(100)-oriented Ti₂C surface [#62], 5.0 Å thick film
functional: r²SCAN
D(E) averaged from about 0.2 eV below to about 0.2 eV above EF: 0.796 states/eV per atom